1. Ga2 Mg1 O6 Ti1 (P2/c, monoclinic): r2SCAN+rVV10 calculated energy gap 3.31 eV
2. Hg1 Mn1 S2 (R3m, rhombohedral): HSE06 calculated energy gap 1.63 eV